Simulation summary

InGaZnO<sub>4</sub> (amorphous, quench rate = 3 K/ps), O atom (bonded to 2 In and 1 Ga; to 2 In, 1 Ga and 1 Zn without the defect; 2.78 Å from the defect) at an O vacancy holding one H (charge -1; as H on metal; the missing O was bonded to 1 In, 1 Ga and 1 Zn; nearest metals In at 1.7 Å, Ga at 1.8 Å, Zn at 2.1 Å, Zn at 2.8 Å and Ga at 3.1 Å) by LAK on r²SCAN geometries (remark: such values missed their lab check; a learned potential made the glass; metals trap two of the electrons, and in HSE06 such forms are almost never as stable as charge +1) => ¹⁷O NMR quadrupolar coupling parameter C_Q 4.66 MHz